According to r2SCAN, CdMn₃N [#221] has a ρ_calc of 7.28 g/cm³, a formation energy with respect to competing phases of 5 meV atom⁻¹, a cohesive energy of 3.41 eV/atom and a total DOS at the Fermi energy of 0.36 per eV per atom. At the r2SCAN level, NaRuGe [I-42m] shows a ρ_calc of 5.78 g/cm³, a formation energy with respect to competing phases of 50 meV atom⁻¹, a cohesive energy of 3.88 eV/atom and a total DOS at the Fermi energy of 0.64 per eV per atom. At the r²SCAN+U level, MnZnF₄ [#14] shows a ρ_calc of 4.41 g/cm³ and a formation energy with respect to competing phases of 3 meV atom⁻¹. According to r²SCAN+rVV10, Bi₂Sr₂Ba [#164] has a ρ_calc of 5.54 g/cm³, a formation energy with respect to competing phases of 6 meV atom⁻¹ and a cohesive energy of 3.37 eV/atom. According to r2SCAN, Ti₃Ca₂O₈ [#12] has a ρ_calc of 3.65 g/cm³ and a cohesive energy of 6.56 eV/atom. At the PBE level, LiSbO₃ [#161] shows a ρ_calc of 5.50 g/cm³, a formation energy with respect to competing phases of 38 meV atom⁻¹ and a cohesive energy of 4.35 eV/atom. According to r²SCAN+rVV10, Zn₃TlPTe₃ [#160] has a ρ_calc of 6.08 g/cm³, a formation energy with respect to competing phases of 100 meV atom⁻¹ and a cohesive energy of 2.66 eV/atom. At the PBE level, Na3VF6 [P21/c] shows a ρ_calc of 2.96 g/cm³, a formation energy with respect to competing phases of -16 meV atom⁻¹ and a cohesive energy of 4.40 eV/atom. Experiment gives Na3VF6 (P21/c) a density of 3.09 g/cm³ (cryolite, powder). According to r²SCAN+rVV10, LiOH·2H₂O [#108] has a ρ_calc of 1.56 g/cm³, a formation energy with respect to competing phases of 7 meV atom⁻¹ and a cohesive energy of 3.70 eV/atom. According to r2SCAN, FeNb₂C [#194] (nonmagnetic calculation) has a ρ_calc of 8.01 g/cm³, a cohesive energy of 6.32 eV/atom and a total DOS at the Fermi energy of 1.074 per eV per atom. According to r²SCAN+rVV10, 15R-ZnS has a ρ_calc of 4.18 g/cm³, a formation energy with respect to competing phases of -570 meV atom⁻¹ and a cohesive energy of 3.35 eV/atom. When ZnS (phase not stated) is measured, the density is 4 g/cm³ (powder, typical pigment grade). When ZnS (β, F-43m) is measured, the cohesive energy is 3.17 eV per atom (298 K). According to r²SCAN+rVV10, TiIn₂Br₆ [#128] has a ρ_calc of 4.76 g/cm³, a formation energy with respect to competing phases of 11 meV atom⁻¹ and a cohesive energy of 3.22 eV/atom. According to r²SCAN+rVV10, W₃Se₂Br₁₂ [#12] has a ρ_calc of 5.64 g/cm³, a formation energy with respect to competing phases of 11 meV atom⁻¹ and a cohesive energy of 3.40 eV/atom. At the r²SCAN+rVV10 level, ReLiN₂ [#166] shows a ρ_calc of 10.06 g/cm³ and a cohesive energy of 5.51 eV/atom. At the r²SCAN+U level, Cr₃K₂F₉ [#1] shows a ρ_calc of 3.35 g/cm³. At the PBE level, Sc2CoNiGa2 [Pmc21] shows a ρ_calc of 6.11 g/cm³, a formation energy with respect to competing phases of -3 meV atom⁻¹, a cohesive energy of 4.47 eV/atom and a total DOS at the Fermi energy of 0.53 per eV per atom. At the r2SCAN level, MnLi₂OS [#51] shows a ρ_calc of 3.18 g/cm³, a formation energy with respect to competing phases of 12 meV atom⁻¹ and a cohesive energy of 4.09 eV/atom. According to PBE, KClO₄ [#121] has a ρ_calc of 2.08 g/cm³, a formation energy with respect to competing phases of 33 meV atom⁻¹ and a cohesive energy of 3.10 eV/atom. Measurements on KClO4 (Pnma) find a density of 2.524 g/cm³ (284 K). According to r²SCAN+rVV10, PbK₂O₂F₂ [#139] has a ρ_calc of 5.00 g/cm³, a formation energy with respect to competing phases of 87 meV atom⁻¹ and a cohesive energy of 3.82 eV/atom. According to r2SCAN, Ir₅NiNb₂ [#123] has a ρ_calc of 17.35 g/cm³, a cohesive energy of 7.24 eV/atom and a total DOS at the Fermi energy of 0.41 per eV per atom. At the r2SCAN level, InCo₂Se₃ [#119] shows a ρ_calc of 5.54 g/cm³, a formation energy with respect to competing phases of 59 meV atom⁻¹, a cohesive energy of 3.62 eV/atom and a total DOS at the Fermi energy of 0.19 per eV per atom. At the r²SCAN+rVV10 level, Mn₂CuO₄ [#74] shows a ρ_calc of 5.37 g/cm³, a formation energy with respect to competing phases of 64 meV atom⁻¹ and a cohesive energy of 4.92 eV/atom. Experimentally, Mn2CuO4 (Fd-3m) has a density of 5.01 g/cm³. According to r2SCAN, NiSiO3 [R-3] has a ρ_calc of 5.14 g/cm³, a formation energy with respect to competing phases of 94 meV atom⁻¹ and a cohesive energy of 5.75 eV/atom. At the r²SCAN+U level, Mn₂O₄H [#6] shows a ρ_calc of 4.62 g/cm³. According to r2SCAN, NbMnO₃ [#204] has a ρ_calc of 5.64 g/cm³, a cohesive energy of 5.94 eV/atom and a total DOS at the Fermi energy of 0.44 per eV per atom. At the r²SCAN+rVV10 level, SO₃ [#33] shows a ρ_calc of 2.63 g/cm³, a formation energy with respect to competing phases of 18 meV atom⁻¹ and a cohesive energy of 4.05 eV/atom. Measurements on SO3 (phase not stated) find a cohesive energy of 1480.8 kJ/mol (298 K). Measurements on SO3 (γ, Pna21) find a density of 2.29 g/cm³. At the r2SCAN level, W₃Ta₄Ti [#229] (nonmagnetic calculation) shows a ρ_calc of 16.16 g/cm³ and a total DOS at the Fermi energy of 1.032 per eV per atom. According to r2SCAN, AuLi₅O₄ [#70] has a ρ_calc of 4.85 g/cm³, a formation energy with respect to competing phases of -17 meV atom⁻¹ and a cohesive energy of 3.93 eV/atom. At the r²SCAN+U level, Co₂Si₅O₁₂ [#16] shows a ρ_calc of 2.82 g/cm³ and a formation energy with respect to competing phases of 58 meV atom⁻¹. According to r2SCAN, Sn₄AuCs₅ [#82] has a ρ_calc of 4.49 g/cm³, a formation energy with respect to competing phases of 38 meV atom⁻¹ and a cohesive energy of 2.36 eV/atom. At the r2SCAN level, Pt₃Ni₂Th [#191] shows a ρ_calc of 15.57 g/cm³, a formation energy with respect to competing phases of 87 meV atom⁻¹, a cohesive energy of 6.06 eV/atom and a total DOS at the Fermi energy of 0.72 per eV per atom. According to PBE, CuCeSi [#194] has a ρ_calc of 6.43 g/cm³, a formation energy with respect to competing phases of -58 meV atom⁻¹, a cohesive energy of 4.72 eV/atom and a total DOS at the Fermi energy of 1.26 per eV per atom.